Simulation summary

Formula & Space group & Theory & Result \\
\hline
Rh3Ir & I4/mmm & DFT-r2SCAN & R(450 nm) 78 %; R(550 nm) 82 %; R(633 nm) 81 %; R(650 nm) 81 % \\
Li4Ag3SrF12 & Im-3 & DFT-r2SCAN & cell volume per atom 11.0 Å³ per atom \\
CaCl$_{6}$NaTl & P$\bar{3}$1c, No. 163 & r2SCAN+rVV10 & formation energy relative to the convex hull 8 meV per atom; cohesive energy (E$_{coh}$) 3.33 eV/atom; D$_{calc}$ 3.32 g/cm³; energy of formation including the spin-orbit interaction -1.813 eV/atom \\
Sr3Zn3Si & C2/m & DFT-r2SCAN & L* 73; CIE a* 4; yellowness (b*) 0.00; CIELAB chroma C* 4 \\
Al$_{2}$PdPt$_{4}$Y & I4/mmm, No. 139 & DFT-r2SCAN & plasma frequency 4.22 eV; Fermi-surface rms average of v$_{F}$ 7.45 ×10⁵ m/s; ρ$_{0λ}$ product 22.8 ×10⁻¹⁶ Ω m²; minimum plasma frequency 4.02 eV; maximum plasma frequency 4.32 eV; product of bulk resistivity and mean free path (ρ$_{0λ}$) along the optimal axis 22.3 ×10⁻¹⁶ Ω m² \\
BaTeO3 & Pnma & DFT-r2SCAN & formation energy relative to the convex hull 49 meV per atom; cohesive energy (E$_{coh}$) 4.61 eV/atom; D$_{calc}$ 5.22 g/cm³; energy of formation including the spin-orbit interaction -2.038 eV/atom \\
Cu$_{6}$NbTaTe$_{8}$ & P$\bar{4}$m2, No. 115 & r2SCAN+rVV10 & per-atom electron population of the occupied Cu(3d) states 9.8; Cu 3d-band center vs. VBM (occupied states) -2.57 eV; per-atom electron population of the occupied Ta(5d) states 4.1; Ta 5d-band center vs. VBM (occupied states) -2.66 eV; per-atom electron population of the occupied Nb(4d) states 4.4; Nb 4d-band center vs. VBM (occupied states) -2.57 eV \\
LiSr2TcN4 & P21/m & DFT-r2SCAN & elastic constant C$_{46}$ -6.1 GPa \\
AmCm(PO4)2 & I-4m2 & DFT-r2SCAN & electron effective mass m* 48.00 mₑ \\
CoLiNaO$_{3}$ & C2/c, No. 15 & r2SCAN+U shifted to the HSE06 gap & calculated onset energy in excess of the band gap E$_{g}$ 0.07 eV; direct absorption onset at α = 10 μm⁻¹ 2.37 eV; coefficient of direct absorption for 589 nm light 0.00 per μm; η$_{max}$ of an ideal 0.5 μm thick solar cell (direct transitions only) 15.0 % \\
PbCu2(SeO3)2Br2 & Cmcm & r2SCAN+U & per-atom electron population of the occupied Pb(6s) states 2.0; Pb 6s-band center vs. VBM (occupied states) -6.27 eV; per-atom electron population of the occupied Pb(6p) states 1.0; Pb 6p-band center vs. VBM (occupied states) -2.41 eV; per-atom electron population of the occupied Cu(3d) states 9.2; Cu 3d-band center vs. VBM (occupied states) -3.85 eV \\
CFN$_{2}$Y & P2$_{1}$/m, No. 11 & DFT-r2SCAN & average Bader volume of Y 12.6 Å³; average Bader volume of C 5.4 Å³; average Bader volume of N 15.2 Å³; average Bader volume of F 12.3 Å³ \\
CaEu$_{3}$Nb$_{2}$O$_{9}$ & P$\bar{3}$m1, No. 164 & r2SCAN shifted to the HSE06 gap & real part of the refractive index at 589 nm with the electric field perpendicular to c 2.69; refractive index n in the crystallographic c direction at λ = 589 nm 2.50 \\
Ba$_{7}$Na$_{3}$Rh$_{2}$ & Cmmm, No. 65 & DFT-r2SCAN & main component V$_{zz}$ of the EFG tensor at Rh 3.65 ×10²¹ V/m²; Rh quadrupolar asymmetry parameter η$_{Q}$ 0.12 \\
Mg$_{2}$Sc$_{7}$ & P$\bar{3}$1m, No. 162 & DFT-r2SCAN & optical absorption per unit volume of a small spherical particle in water between 400 and 700 nm 23 μm²/μm³; optical absorption per unit volume of a small spherical particle in water between 700 and 1350 nm 5.7 μm²/μm³ \\
Ir$_{2}$NbZn & I4/mmm, No. 139 & DFT-r2SCAN & real part of the dielectric function at 633 nm 15; imaginary part of the dielectric function at 633 nm 27 \\